Relaxed structures from a DFT study of these cases:
- tetrakis(dimethylamido)hafnium adsorbed on bare Ta(110)
- the reaction Hf(NMe2)4 → C8H23HfN4* + H* (by C-H scission; Hf(NMe2)4 = tetrakis(dimethylamido)hafnium) on bare Ta(110)
- the reaction Hf(NMe2)4 → HfC6H18N3* + C2H5N* + H* (in which further bonds part too; Hf(NMe2)4 = tetrakis(dimethylamido)hafnium) on bare Ta(110)

They can include metastable forms and reference structures, such as a clean host or a free molecule. Learned potentials proposed many of the starting structures, and made any amorphous part.

A slab (C8H24HfN4Ta64), relaxed in r2SCAN+rVV10 with the first 32 atoms held:
101
Lattice="11.4097 0 0 -3.8032 10.7572 0 0 0 30" pbc="T T F"
Ta 0.951 1.345 6
Ta 3.803 1.345 6
Ta 6.656 1.345 6
Ta 9.508 1.345 6
Ta 0 4.034 6
Ta 2.852 4.034 6
Ta 5.705 4.034 6
Ta 8.557 4.034 6
Ta -0.951 6.723 6
Ta 1.902 6.723 6
Ta 4.754 6.723 6
Ta 7.606 6.723 6
Ta -1.902 9.412 6
Ta 0.951 9.412 6
Ta 3.803 9.412 6
Ta 6.656 9.412 6
Ta 0 0 8.329
Ta 2.852 0 8.329
Ta 5.705 0 8.329
Ta 8.557 0 8.329
Ta -0.951 2.689 8.329
Ta 1.902 2.689 8.329
Ta 4.754 2.689 8.329
Ta 7.606 2.689 8.329
Ta -1.902 5.379 8.329
Ta 0.951 5.379 8.329
Ta 3.803 5.379 8.329
Ta 6.656 5.379 8.329
Ta -2.852 8.068 8.329
Ta 0 8.068 8.329
Ta 2.852 8.068 8.329
Ta 5.705 8.068 8.329
Ta 0.946 1.339 10.621
Ta 3.8 1.345 10.646
Ta 9.506 1.346 10.619
Ta 6.652 1.358 10.634
Ta 8.544 4.033 10.634
Ta -0.941 6.712 10.636
Ta 7.605 6.726 10.646
Ta -1.888 9.403 10.638
Ta 0.964 9.407 10.637
Ta 6.659 9.419 10.621
Ta 0.008 4.041 10.669
Ta 2.841 4.043 10.665
Ta 5.694 4.042 10.696
Ta 1.913 6.715 10.707
Ta 4.742 6.731 10.665
Ta 3.799 9.403 10.67
Ta 5.688 0.027 12.85
Ta 8.572 0.019 12.842
Ta 1.867 2.702 12.832
Ta 10.448 2.669 12.842
Ta 0.004 8.064 12.827
Ta 5.681 8.098 12.831
Ta 2.818 0.018 12.883
Ta 4.788 2.574 12.923
Ta 7.621 2.679 12.899
Ta 6.776 5.384 12.922
Ta 9.477 5.386 12.85
Ta 8.529 8.094 12.883
Ta -3.802 10.756 12.884
Ta 3.782 5.394 13.021
Ta 0.948 5.408 13.193
Ta 2.822 8.06 13.194
H 5.202 3.028 15.238
H 6.486 4.852 15.236
N 4.365 4.981 15.247
H 3.413 3.08 15.314
H 5.835 6.519 15.319
N 0.701 5.239 15.447
N 2.897 8.348 15.448
H 1.455 3.245 15.57
H 5.028 8.31 15.572
C 4.322 3.576 15.659
H -1.4 5.502 15.656
C 5.674 5.494 15.659
Hf 2.628 6.208 15.693
H 1.939 10.236 15.66
H -0.279 3.391 15.811
H -0.465 6.993 15.776
H 0.852 8.853 15.777
H 4.305 9.894 15.815
C 0.684 3.877 16.016
C -0.46 5.934 16.037
C 4.173 8.822 16.018
C 1.85 9.205 16.039
H 4.395 3.441 16.745
H 5.827 5.466 16.745
H 0.844 3.908 17.104
H -0.465 5.82 17.129
H 4.197 8.66 17.106
H 1.956 9.247 17.131
N 2.883 6.027 17.745
H 1.147 7.247 17.768
H 4.559 4.849 18.213
C 1.845 6.755 18.455
C 3.764 5.406 18.705
H 1.243 6.092 19.097
H 2.264 7.545 19.099
H 3.222 4.705 19.359
H 4.238 6.153 19.361

A slab (C8H24HfN4Ta64), relaxed in r2SCAN+rVV10 with the first 32 atoms held:
101
Lattice="11.4097 0 0 -3.8032 10.7572 0 0 0 30" pbc="T T F"
Ta 0.951 1.345 6
Ta 3.803 1.345 6
Ta 6.656 1.345 6
Ta 9.508 1.345 6
Ta 0 4.034 6
Ta 2.852 4.034 6
Ta 5.705 4.034 6
Ta 8.557 4.034 6
Ta -0.951 6.723 6
Ta 1.902 6.723 6
Ta 4.754 6.723 6
Ta 7.606 6.723 6
Ta -1.902 9.412 6
Ta 0.951 9.412 6
Ta 3.803 9.412 6
Ta 6.656 9.412 6
Ta 0 0 8.329
Ta 2.852 0 8.329
Ta 5.705 0 8.329
Ta 8.557 0 8.329
Ta -0.951 2.689 8.329
Ta 1.902 2.689 8.329
Ta 4.754 2.689 8.329
Ta 7.606 2.689 8.329
Ta -1.902 5.379 8.329
Ta 0.951 5.379 8.329
Ta 3.803 5.379 8.329
Ta 6.656 5.379 8.329
Ta -2.852 8.068 8.329
Ta 0 8.068 8.329
Ta 2.852 8.068 8.329
Ta 5.705 8.068 8.329
Ta 0.971 1.337 10.632
Ta 3.823 1.338 10.646
Ta 9.516 1.356 10.612
Ta -0.011 4.018 10.615
Ta 2.868 4.022 10.649
Ta 5.702 4.041 10.635
Ta 8.542 4.047 10.63
Ta 7.593 6.743 10.64
Ta -1.891 9.416 10.638
Ta 6.665 1.328 10.676
Ta -0.963 6.734 10.65
Ta 1.899 6.716 10.66
Ta 4.74 6.726 10.703
Ta 0.966 9.405 10.693
Ta 3.802 9.408 10.667
Ta 6.638 9.415 10.668
Ta 0.026 0.004 12.843
Ta 8.574 0.038 12.805
Ta 7.622 2.709 12.85
Ta 0.896 5.316 12.825
Ta 2.89 0.013 12.877
Ta -0.95 2.696 12.888
Ta 1.887 2.674 12.887
Ta 4.741 2.704 12.865
Ta 3.839 5.291 12.938
Ta 9.492 5.347 12.884
Ta 6.645 5.433 12.859
Ta -2.824 8.054 12.87
Ta -0.061 8.103 12.9
Ta 2.806 7.992 12.989
Ta 5.79 0.019 13.265
Ta 5.722 8.174 13.255
H 2.544 5.264 15.186
H 0.592 6.374 15.344
N 2.46 7.385 15.285
H 0.478 8.155 15.266
H 4.127 6.075 15.367
N 5.769 8.574 15.428
N 6.075 0.191 15.451
H 7.756 1.49 15.643
Hf 3.602 9.145 15.581
H 7.535 9.759 15.637
H 6.04 10.685 15.624
H 6.193 2.305 15.718
C 3.075 6.11 15.671
C 1.052 7.315 15.687
H 5.931 6.467 15.757
H 0.37 10.028 15.765
C 6.73 1.392 16.014
C 6.486 9.744 15.975
C 4.814 0.029 16.215
H 4.25 0.968 16.204
C 6.234 7.409 16.217
H 7.329 7.4 16.253
H 3.034 5.914 16.75
H 0.917 7.36 16.777
H 6.739 1.346 17.109
H 6.48 9.722 17.071
H 5.839 7.454 17.242
H 1.225 10.508 17.257
N 3.592 9.12 17.664
H 8.5 0.169 17.789
H 2.517 7.353 18.066
C 4.234 10.174 18.43
C 3.014 8.168 18.587
H 5.024 9.771 19.085
H 3.514 10.694 19.081
H 3.78 7.724 19.243
H 2.271 8.644 19.246

A slab (C8H24HfN4Ta64), relaxed in r2SCAN+rVV10 with the first 32 atoms held:
101
Lattice="11.4097 0 0 -3.8032 10.7572 0 0 0 30" pbc="T T F"
Ta 0.951 1.345 6
Ta 3.803 1.345 6
Ta 6.656 1.345 6
Ta 9.508 1.345 6
Ta 0 4.034 6
Ta 2.852 4.034 6
Ta 5.705 4.034 6
Ta 8.557 4.034 6
Ta -0.951 6.723 6
Ta 1.902 6.723 6
Ta 4.754 6.723 6
Ta 7.606 6.723 6
Ta -1.902 9.412 6
Ta 0.951 9.412 6
Ta 3.803 9.412 6
Ta 6.656 9.412 6
Ta 0 0 8.329
Ta 2.852 0 8.329
Ta 5.705 0 8.329
Ta 8.557 0 8.329
Ta -0.951 2.689 8.329
Ta 1.902 2.689 8.329
Ta 4.754 2.689 8.329
Ta 7.606 2.689 8.329
Ta -1.902 5.379 8.329
Ta 0.951 5.379 8.329
Ta 3.803 5.379 8.329
Ta 6.656 5.379 8.329
Ta -2.852 8.068 8.329
Ta 0 8.068 8.329
Ta 2.852 8.068 8.329
Ta 5.705 8.068 8.329
Ta 0.946 1.34 10.618
Ta 3.8 1.346 10.643
Ta 9.509 1.346 10.619
Ta 6.652 1.355 10.635
Ta 8.546 4.031 10.631
Ta -0.942 6.714 10.637
Ta 7.603 6.726 10.646
Ta -1.888 9.404 10.639
Ta 0.963 9.407 10.64
Ta 6.658 9.417 10.624
Ta 0.014 4.044 10.673
Ta 2.846 4.047 10.666
Ta 5.692 4.039 10.692
Ta 1.91 6.716 10.7
Ta 4.739 6.731 10.666
Ta 3.797 9.401 10.674
Ta 8.58 0.025 12.838
Ta 1.863 2.714 12.823
Ta 10.447 2.676 12.84
Ta 9.472 5.385 12.848
Ta -0.015 8.074 12.829
Ta 5.689 8.081 12.837
Ta 2.825 0.027 12.884
Ta 5.691 0.023 12.854
Ta 4.79 2.57 12.932
Ta 7.622 2.676 12.897
Ta 6.767 5.38 12.902
Ta 8.523 8.094 12.886
Ta -3.797 10.756 12.879
Ta 3.81 5.392 13.035
Ta 0.946 5.431 13.199
Ta 2.812 8.029 13.176
H 5.258 3.023 15.165
H 3.455 3.007 15.259
N 4.351 4.941 15.275
H 6.478 5.003 15.402
N 2.921 8.35 15.42
H 5.055 8.433 15.417
N 0.701 5.267 15.453
H 1.349 3.237 15.611
C 4.357 3.519 15.611
H -0.398 3.465 15.66
Hf 2.642 6.21 15.702
H 5.674 6.563 15.664
H 0.865 8.81 15.72
H 4.254 9.973 15.707
H 1.925 10.214 15.662
C 5.586 5.495 15.849
H -1.355 5.67 15.828
H -0.336 7.1 15.772
C 4.197 8.895 15.916
C 0.56 3.898 15.982
C 1.848 9.172 16.015
C -0.364 6.062 16.101
H 4.461 3.332 16.688
H 5.639 5.315 16.932
H 4.314 8.744 16.997
H 0.579 3.894 17.079
H 1.915 9.187 17.11
H -0.26 6.021 17.195
H 2.698 4.18 17.57
N 2.801 6.289 17.775
C 2.797 4.95 18.341
H 2.948 8.266 18.484
H 3.729 4.736 18.889
C 2.926 7.243 18.852
H 1.963 4.803 19.044
H 3.85 7.077 19.428
H 2.089 7.161 19.562

A slab (C8H24HfN4Ta64), relaxed in r2SCAN+rVV10 with the first 32 atoms held:
101
Lattice="11.4097 0 0 -3.8032 10.7572 0 0 0 30" pbc="T T F"
Ta 0.951 1.345 6
Ta 3.803 1.345 6
Ta 6.656 1.345 6
Ta 9.508 1.345 6
Ta 0 4.034 6
Ta 2.852 4.034 6
Ta 5.705 4.034 6
Ta 8.557 4.034 6
Ta -0.951 6.723 6
Ta 1.902 6.723 6
Ta 4.754 6.723 6
Ta 7.606 6.723 6
Ta -1.902 9.412 6
Ta 0.951 9.412 6
Ta 3.803 9.412 6
Ta 6.656 9.412 6
Ta 0 0 8.329
Ta 2.852 0 8.329
Ta 5.705 0 8.329
Ta 8.557 0 8.329
Ta -0.951 2.689 8.329
Ta 1.902 2.689 8.329
Ta 4.754 2.689 8.329
Ta 7.606 2.689 8.329
Ta -1.902 5.379 8.329
Ta 0.951 5.379 8.329
Ta 3.803 5.379 8.329
Ta 6.656 5.379 8.329
Ta -2.852 8.068 8.329
Ta 0 8.068 8.329
Ta 2.852 8.068 8.329
Ta 5.705 8.068 8.329
Ta 6.669 1.341 10.645
Ta 3.816 1.36 10.622
Ta 0 4.034 10.64
Ta 2.842 4.042 10.648
Ta 5.705 4.034 10.643
Ta 8.568 4.026 10.648
Ta 4.741 6.727 10.645
Ta 7.593 6.708 10.621
Ta -1.901 9.412 10.641
Ta 3.803 9.412 10.645
Ta 0.956 1.337 10.668
Ta 9.515 1.34 10.66
Ta -0.956 6.731 10.667
Ta 1.895 6.728 10.66
Ta 0.942 9.413 10.68
Ta 6.664 9.412 10.679
Ta -2.854 8.078 12.826
Ta -0.95 10.746 12.826
Ta 5.703 0.012 12.86
Ta 8.54 0.011 12.882
Ta 1.902 2.673 12.858
Ta 4.751 2.683 12.891
Ta 7.58 2.707 12.896
Ta 10.447 2.708 12.88
Ta -1.9 5.395 12.859
Ta 0.963 5.358 12.882
Ta 3.83 5.362 12.896
Ta 6.658 5.384 12.89
Ta 2.872 8.057 12.882
Ta 5.706 8.057 12.861
Ta 0.027 0.003 13.241
Ta -0.029 8.06 13.238
N 0.045 8.114 15.401
N 7.571 10.711 15.405
H 2.163 8.256 15.646
H 6.289 9.02 15.631
H 1.308 9.821 15.614
H 3.017 1.62 15.739
H 0.875 1.861 15.685
H -0.841 6.197 15.692
H 8.431 6.386 15.734
Hf -1.907 9.398 15.739
H 5.452 10.594 15.654
H 10.527 1.845 15.895
H 0.917 6.236 15.899
C 1.243 8.785 15.951
C 6.366 10.057 15.961
C 0.042 1.275 16.069
C -0.015 6.796 16.072
C 3.282 1.291 16.746
C 8.146 6.72 16.734
H 4.378 1.356 16.82
H 7.051 6.635 16.794
N -2.833 8.084 16.975
H 1.219 8.775 17.048
N -0.98 10.695 16.995
H 6.391 10.076 17.058
H 0.17 1.153 17.154
H -0.143 6.921 17.156
H 2.854 1.999 17.471
H 8.579 6.029 17.473
C 8.131 8.511 18.292
C -0.562 10.272 18.321
H 7.052 8.344 18.408
H -0.762 9.212 18.488
H -3.087 9.573 18.459
H 0.517 10.432 18.456
H 2.728 0.087 19.108
H -2.774 7.945 19.089

A slab (C8H24HfN4Ta64), relaxed in r2SCAN+rVV10 with the first 32 atoms held:
101
Lattice="11.4097 0 0 -3.8032 10.7572 0 0 0 30" pbc="T T F"
Ta 0.951 1.345 6
Ta 3.803 1.345 6
Ta 6.656 1.345 6
Ta 9.508 1.345 6
Ta 0 4.034 6
Ta 2.852 4.034 6
Ta 5.705 4.034 6
Ta 8.557 4.034 6
Ta -0.951 6.723 6
Ta 1.902 6.723 6
Ta 4.754 6.723 6
Ta 7.606 6.723 6
Ta -1.902 9.412 6
Ta 0.951 9.412 6
Ta 3.803 9.412 6
Ta 6.656 9.412 6
Ta 0 0 8.329
Ta 2.852 0 8.329
Ta 5.705 0 8.329
Ta 8.557 0 8.329
Ta -0.951 2.689 8.329
Ta 1.902 2.689 8.329
Ta 4.754 2.689 8.329
Ta 7.606 2.689 8.329
Ta -1.902 5.379 8.329
Ta 0.951 5.379 8.329
Ta 3.803 5.379 8.329
Ta 6.656 5.379 8.329
Ta -2.852 8.068 8.329
Ta 0 8.068 8.329
Ta 2.852 8.068 8.329
Ta 5.705 8.068 8.329
Ta 0.95 1.348 10.645
Ta 3.792 1.343 10.648
Ta 6.658 1.346 10.603
Ta 9.517 1.343 10.64
Ta 2.841 4.044 10.643
Ta 5.703 4.04 10.636
Ta 4.757 6.724 10.648
Ta 7.61 6.714 10.649
Ta 3.802 9.406 10.646
Ta 6.669 9.405 10.64
Ta -0.01 4.028 10.655
Ta 8.573 4.049 10.676
Ta -0.953 6.717 10.659
Ta 1.899 6.737 10.655
Ta -1.89 9.418 10.659
Ta 0.938 9.397 10.681
Ta 5.753 0.054 12.81
Ta 7.581 2.649 12.816
Ta -0.005 0.024 12.88
Ta -0.937 2.648 12.909
Ta 1.918 2.666 12.891
Ta 4.728 2.713 12.874
Ta 0.955 5.377 12.854
Ta 3.831 5.376 12.888
Ta 6.62 5.395 12.879
Ta 2.906 8.049 12.917
Ta -2.844 8.06 12.865
Ta 5.685 8.079 12.883
Ta 4.771 10.748 12.882
Ta 2.823 0.049 12.956
Ta -1.856 5.433 13.145
Ta -0.064 7.971 13.098
H 0.314 10.643 14.838
N 0.244 8.526 15.227
H 2.271 9.191 15.204
H 9.586 2.854 15.346
N 9.302 4.963 15.284
H 7.287 5.644 15.423
H -1.3 9.98 15.379
H -0.327 3.822 15.522
H 7.487 3.876 15.507
H 2.048 7.442 15.515
C -0.214 9.883 15.502
C 1.628 8.431 15.708
C 10.025 3.779 15.779
C 7.93 4.841 15.804
H 1.471 5.374 15.933
Hf -1.171 6.912 15.888
H 6.913 7.614 15.911
H 0.05 10.228 16.51
H 7.107 9.203 16.633
N -2.636 7.927 16.841
C 7.343 8.138 16.765
H 1.699 8.631 16.787
H 9.936 3.683 16.87
H 7.908 4.892 16.903
C 1.264 5.381 17.011
H 1.221 4.331 17.334
N 0.03 6.08 17.314
H 2.127 5.846 17.51
H 6.842 7.791 17.681
H -2.24 9.811 17.726
C -2.058 8.742 17.9
H -0.971 8.601 17.969
C -0.269 5.997 18.729
H -2.478 8.484 18.883
H -1.239 6.441 18.956
H -0.298 4.949 19.062
H 0.493 6.508 19.339

A slab (C8H24HfN4Ta64), relaxed in r2SCAN+rVV10 with the first 32 atoms held:
101
Lattice="11.4097 0 0 -3.8032 10.7572 0 0 0 30" pbc="T T F"
Ta 0.951 1.345 6
Ta 3.803 1.345 6
Ta 6.656 1.345 6
Ta 9.508 1.345 6
Ta 0 4.034 6
Ta 2.852 4.034 6
Ta 5.705 4.034 6
Ta 8.557 4.034 6
Ta -0.951 6.723 6
Ta 1.902 6.723 6
Ta 4.754 6.723 6
Ta 7.606 6.723 6
Ta -1.902 9.412 6
Ta 0.951 9.412 6
Ta 3.803 9.412 6
Ta 6.656 9.412 6
Ta 0 0 8.329
Ta 2.852 0 8.329
Ta 5.705 0 8.329
Ta 8.557 0 8.329
Ta -0.951 2.689 8.329
Ta 1.902 2.689 8.329
Ta 4.754 2.689 8.329
Ta 7.606 2.689 8.329
Ta -1.902 5.379 8.329
Ta 0.951 5.379 8.329
Ta 3.803 5.379 8.329
Ta 6.656 5.379 8.329
Ta -2.852 8.068 8.329
Ta 0 8.068 8.329
Ta 2.852 8.068 8.329
Ta 5.705 8.068 8.329
Ta 3.793 1.344 10.65
Ta 6.644 1.355 10.64
Ta 9.504 1.353 10.64
Ta 8.561 4.035 10.644
Ta -0.939 6.716 10.644
Ta 7.609 6.712 10.648
Ta -1.896 9.412 10.636
Ta 0.95 9.416 10.647
Ta 3.797 9.409 10.646
Ta 6.655 9.416 10.603
Ta 0.961 1.365 10.677
Ta -0.002 4.023 10.655
Ta 2.848 4.029 10.657
Ta 5.706 4.047 10.659
Ta 1.915 6.725 10.656
Ta 4.743 6.705 10.682
Ta 5.739 8.134 12.812
Ta 7.579 10.717 12.815
Ta 8.542 0.013 12.881
Ta 4.747 2.694 12.864
Ta 7.632 2.693 12.88
Ta 10.417 2.69 12.906
Ta 0.945 5.384 12.856
Ta 9.479 5.383 12.891
Ta -2.823 8.05 12.875
Ta -0.011 8.094 12.888
Ta 2.816 8.114 12.918
Ta -0.924 10.726 12.882
Ta 1.918 10.742 12.882
Ta 6.711 5.367 12.957
Ta 1.941 2.749 13.147
Ta 3.729 5.283 13.094
H 6.132 6.528 14.823
N 4.157 5.763 15.221
H 4.091 7.897 15.163
H -0.476 1.864 15.346
N 1.6 2.338 15.286
H 2.951 0.697 15.423
H 6.039 4.786 15.372
H 1.227 0.256 15.507
H -0.094 3.604 15.533
C 5.589 5.78 15.491
H 2.531 7.095 15.527
C 3.608 7.04 15.693
C 1.972 1.012 15.805
C 0.238 2.596 15.784
H 4.933 1.051 15.915
Hf 3.094 3.903 15.891
H 0.75 5.855 15.877
H 5.833 6.149 16.495
H 6.345 1.812 16.631
C 5.269 1.637 16.771
H 3.802 7.197 16.764
H 2.028 1.009 16.904
H 0.181 2.473 16.875
N 4.547 2.889 16.862
C 0.808 5.674 16.958
N 1.883 4.761 17.291
H -0.17 5.276 17.267
H 0.937 6.652 17.446
H 5.139 1.038 17.684
H 6.156 3.918 17.78
C 5.088 3.711 17.936
H 4.572 4.679 18
C 1.879 4.465 18.71
H 4.978 3.223 18.915
H 2.634 3.718 18.96
H 0.903 4.067 19.024
H 2.072 5.363 19.316

A slab (C8H24HfN4Ta64), relaxed in r2SCAN+rVV10 with the first 32 atoms held:
101
Lattice="11.4097 0 0 -3.8032 10.7572 0 0 0 30" pbc="T T F"
Ta 0.951 1.345 6
Ta 3.803 1.345 6
Ta 6.656 1.345 6
Ta 9.508 1.345 6
Ta 0 4.034 6
Ta 2.852 4.034 6
Ta 5.705 4.034 6
Ta 8.557 4.034 6
Ta -0.951 6.723 6
Ta 1.902 6.723 6
Ta 4.754 6.723 6
Ta 7.606 6.723 6
Ta -1.902 9.412 6
Ta 0.951 9.412 6
Ta 3.803 9.412 6
Ta 6.656 9.412 6
Ta 0 0 8.329
Ta 2.852 0 8.329
Ta 5.705 0 8.329
Ta 8.557 0 8.329
Ta -0.951 2.689 8.329
Ta 1.902 2.689 8.329
Ta 4.754 2.689 8.329
Ta 7.606 2.689 8.329
Ta -1.902 5.379 8.329
Ta 0.951 5.379 8.329
Ta 3.803 5.379 8.329
Ta 6.656 5.379 8.329
Ta -2.852 8.068 8.329
Ta 0 8.068 8.329
Ta 2.852 8.068 8.329
Ta 5.705 8.068 8.329
Ta 3.799 1.345 10.649
Ta 6.669 1.343 10.635
Ta 9.516 1.341 10.622
Ta 0.952 1.357 10.648
Ta 5.696 4.045 10.641
Ta 8.546 4.034 10.639
Ta -0.954 6.717 10.648
Ta 7.587 6.73 10.645
Ta -1.899 9.414 10.633
Ta 0.972 9.409 10.629
Ta 6.658 9.416 10.631
Ta 0.005 4.043 10.664
Ta 2.834 4.038 10.675
Ta 1.913 6.72 10.683
Ta 4.736 6.721 10.669
Ta 3.812 9.39 10.665
Ta 10.447 2.683 12.838
Ta 5.682 8.046 12.849
Ta -0.029 8.139 12.824
Ta 0.026 0.02 12.885
Ta 2.845 0.029 12.906
Ta 4.826 2.609 12.908
Ta 7.639 2.654 12.907
Ta 1.913 2.766 12.922
Ta 6.694 5.333 12.872
Ta 9.391 5.398 12.881
Ta 8.503 8.117 12.883
Ta 1.961 10.724 12.856
Ta 4.813 10.751 12.85
Ta 3.75 5.314 13.108
Ta 0.835 5.485 13.09
Ta 2.823 8.051 13.176
H 4.387 0.913 13.931
C 3.57 3.526 14.696
H 4.394 2.839 15.033
H 2.643 3.055 15.109
N 3.833 4.846 15.271
N 0.28 5.443 15.314
N 2.916 8.274 15.454
H 0.715 3.379 15.63
H 5.908 4.502 15.551
H -0.421 7.435 15.597
H 4.997 7.828 15.559
H 2.332 10.315 15.588
H -0.994 3.788 15.706
H -1.679 6.216 15.691
Hf 2.277 6.22 15.665
H 1.003 9.16 15.776
H 4.594 9.53 15.802
C -0.626 6.417 15.949
C 0.014 4.146 15.964
C 4.265 8.504 16.012
C 2.054 9.333 16.01
C 5.042 4.896 16.105
H 5.263 5.925 16.386
H 4.907 4.304 17.016
H -0.531 6.378 17.044
H 0.082 4.241 17.056
H 4.271 8.352 17.103
H 2.183 9.406 17.098
H 2.785 3.822 17.638
N 2.259 5.86 17.708
H 1.525 7.777 18.192
C 2.538 4.6 18.365
C 1.828 6.846 18.678
H 1.671 4.248 18.943
H 3.38 4.683 19.07
H 0.967 6.488 19.263
H 2.625 7.093 19.396

A slab (C8H24HfN4Ta64), relaxed in r2SCAN+rVV10 with the first 32 atoms held:
101
Lattice="11.4097 0 0 -3.8032 10.7572 0 0 0 30" pbc="T T F"
Ta 0.951 1.345 6
Ta 3.803 1.345 6
Ta 6.656 1.345 6
Ta 9.508 1.345 6
Ta 0 4.034 6
Ta 2.852 4.034 6
Ta 5.705 4.034 6
Ta 8.557 4.034 6
Ta -0.951 6.723 6
Ta 1.902 6.723 6
Ta 4.754 6.723 6
Ta 7.606 6.723 6
Ta -1.902 9.412 6
Ta 0.951 9.412 6
Ta 3.803 9.412 6
Ta 6.656 9.412 6
Ta 0 0 8.329
Ta 2.852 0 8.329
Ta 5.705 0 8.329
Ta 8.557 0 8.329
Ta -0.951 2.689 8.329
Ta 1.902 2.689 8.329
Ta 4.754 2.689 8.329
Ta 7.606 2.689 8.329
Ta -1.902 5.379 8.329
Ta 0.951 5.379 8.329
Ta 3.803 5.379 8.329
Ta 6.656 5.379 8.329
Ta -2.852 8.068 8.329
Ta 0 8.068 8.329
Ta 2.852 8.068 8.329
Ta 5.705 8.068 8.329
Ta 9.51 1.341 10.613
Ta 3.798 1.35 10.627
Ta -0.03 4.025 10.625
Ta 5.694 4.024 10.645
Ta 8.552 4.029 10.644
Ta 2.837 4.052 10.64
Ta 7.603 6.703 10.64
Ta 1.916 6.767 10.62
Ta -1.884 9.42 10.641
Ta 0.943 9.419 10.642
Ta 6.686 9.402 10.638
Ta 6.661 1.33 10.653
Ta 0.949 1.359 10.661
Ta -0.958 6.721 10.707
Ta 4.759 6.721 10.665
Ta 3.799 9.403 10.673
Ta 0.93 5.486 12.802
Ta -2.805 8.004 12.816
Ta 8.654 0.005 12.947
Ta 2.811 0.097 12.864
Ta 10.442 2.619 12.856
Ta 4.701 2.673 12.884
Ta 7.567 2.699 12.894
Ta 1.886 2.781 12.919
Ta 3.815 5.341 12.894
Ta 6.651 5.37 12.872
Ta 5.734 8.087 12.901
Ta -3.767 10.725 12.885
Ta 1.867 10.706 12.925
Ta 2.83 8.061 13.026
Ta 9.485 5.273 13.156
Ta -0.004 8.146 13.214
H 6.075 1.724 13.948
N 4.311 8.894 14.447
C 3.44 10.069 14.549
H 7.924 0.283 14.772
N 9.562 5.028 15.479
Hf 0.091 5.944 15.48
H -2.295 8.095 15.5
N -0.167 8.079 15.51
H 2.881 10.095 15.487
H 5.592 7.668 15.602
H 9.212 2.933 15.696
H -0.495 3.381 15.711
C 4.886 8.493 15.743
H 7.981 6.412 15.765
C 9.915 3.705 16.041
H 7.534 4.721 15.997
H 1.861 8.364 16.012
H -1.552 9.607 16.014
H 3.313 5.017 16.089
C -1.46 8.516 16.067
C 8.33 5.46 16.159
H 5.411 9.339 16.196
H 0.847 9.822 16.157
C 0.88 8.736 16.308
H 4.092 8.141 16.413
N 1.446 5.451 16.912
H 9.899 3.728 17.14
C 2.824 5.05 17.064
H -1.563 8.211 17.122
H 8.494 5.553 17.244
H 0.741 8.527 17.379
H 2.908 4.05 17.515
H 3.377 5.749 17.711
H -0.309 5.808 18.034
C 0.74 5.483 18.177
H 0.695 4.498 18.666
H 1.187 6.195 18.887

A slab (C8H24HfN4Ta64), relaxed in r2SCAN+rVV10 with the first 32 atoms held:
101
Lattice="11.4097 0 0 -3.8032 10.7572 0 0 0 30" pbc="T T F"
Ta 0.951 1.345 6
Ta 3.803 1.345 6
Ta 6.656 1.345 6
Ta 9.508 1.345 6
Ta 0 4.034 6
Ta 2.852 4.034 6
Ta 5.705 4.034 6
Ta 8.557 4.034 6
Ta -0.951 6.723 6
Ta 1.902 6.723 6
Ta 4.754 6.723 6
Ta 7.606 6.723 6
Ta -1.902 9.412 6
Ta 0.951 9.412 6
Ta 3.803 9.412 6
Ta 6.656 9.412 6
Ta 0 0 8.329
Ta 2.852 0 8.329
Ta 5.705 0 8.329
Ta 8.557 0 8.329
Ta -0.951 2.689 8.329
Ta 1.902 2.689 8.329
Ta 4.754 2.689 8.329
Ta 7.606 2.689 8.329
Ta -1.902 5.379 8.329
Ta 0.951 5.379 8.329
Ta 3.803 5.379 8.329
Ta 6.656 5.379 8.329
Ta -2.852 8.068 8.329
Ta 0 8.068 8.329
Ta 2.852 8.068 8.329
Ta 5.705 8.068 8.329
Ta 9.511 1.341 10.613
Ta 3.799 1.35 10.627
Ta -0.03 4.025 10.624
Ta 5.693 4.023 10.645
Ta 8.552 4.029 10.645
Ta 2.836 4.053 10.64
Ta 7.603 6.702 10.64
Ta 1.917 6.767 10.619
Ta -1.883 9.42 10.64
Ta 0.942 9.418 10.643
Ta 6.686 9.401 10.637
Ta 6.661 1.33 10.653
Ta 0.949 1.359 10.662
Ta -0.958 6.722 10.708
Ta 4.759 6.72 10.665
Ta 3.799 9.403 10.673
Ta 0.926 5.487 12.798
Ta -2.799 8 12.815
Ta 8.658 0.003 12.946
Ta 2.813 0.097 12.863
Ta 10.446 2.617 12.855
Ta 4.701 2.673 12.884
Ta 7.566 2.698 12.893
Ta 1.886 2.784 12.92
Ta 3.811 5.341 12.897
Ta 6.648 5.367 12.873
Ta 5.736 8.084 12.901
Ta -3.765 10.723 12.885
Ta 1.868 10.706 12.926
Ta 2.832 8.062 13.025
Ta 9.483 5.276 13.154
Ta -0.005 8.147 13.216
H 6.075 1.724 13.947
N 4.314 8.894 14.444
C 3.441 10.068 14.548
H 7.925 0.288 14.764
N 9.563 4.998 15.47
Hf 0.081 5.945 15.475
N -0.145 8.082 15.522
H -2.272 8.184 15.536
H 2.891 10.095 15.491
H -0.639 3.238 15.618
H 5.615 7.681 15.591
H 9.03 2.955 15.749
C 4.894 8.493 15.737
H 8.07 6.473 15.794
C 9.835 3.652 16.018
H 7.522 4.809 15.994
H 1.899 8.307 15.998
H -1.462 9.662 16.045
H 3.207 4.699 16.081
C -1.415 8.567 16.095
C 8.363 5.494 16.166
H 5.406 9.345 16.196
H 0.925 9.788 16.173
C 0.931 8.7 16.313
H 4.108 8.122 16.405
N 1.401 5.35 16.897
H 9.914 3.684 17.115
C 2.736 4.824 17.058
H -1.516 8.266 17.15
H 8.536 5.553 17.252
H 0.801 8.486 17.384
H 2.726 3.844 17.557
H 3.362 5.496 17.666
H -0.305 5.916 18.013
C 0.714 5.504 18.164
H 0.583 4.55 18.696
H 1.23 6.204 18.839
